RuCp2 adsorbed on α-cristobalite SiO2(101) with 4.9 Cl per nm², coverage 0.61 per nm², intact; r2SCAN+rVV10; shortest nonbonded C···Cl distance between adsorbate C and surface Cl 3.40 Å